Calculated properties

compound; method; shortest Nb-Nb distance [Å]
the Σ3 (112)[1-10] symmetric tilt grain boundary in bcc Nb; r²SCAN; 2.80